Simulation summary

When Sn on Si's site next to interstitial N in diamond cubic Si (Fd-3m) (charge +1, Cs symmetry, local vibrational mode: the highest of 3) is calculated with r2SCAN (remark: the structure may be metastable in r2SCAN), the harmonic ¹⁴N → ¹⁵N isotope shift for the defect N atom is -24.8 cm-1 and the isotopic shift Δν in the harmonic approximation (³⁰Si relative to ²⁸Si at a site 1.71 Å from the N of the defect) is -3.5 cm-1.
We ran r2SCAN on a H interstitial defect in monoclinic hafnium(IV) oxide (P2<sub>1</sub>/c) (charge +1, C1 symmetry, local vibrational mode: the highest of 2, mainly a stretch of O-H) and found that its Δω<sub>harm</sub> (H→D at the defect) is -951.1 cm-1, its H/D wavenumber ratio in the harmonic approximation on deuteration of the defect is 1.375 and its ¹⁶O → ¹⁸O isotope shift of the harmonic frequency for an O atom 0.98 Å from the defect H atom is -10.9 cm-1.
When a B interstitial defect in 4H-carborundum (4H polytype, charge +3, C3v symmetry, local vibrational mode: the highest of 2, in a phonon gap) is calculated with r2SCAN (remark: its lab check passed, but had no case like this), the ¹¹B→¹⁰B isotope shift of the harmonic frequency for the defect's B atom is 6.9 cm-1.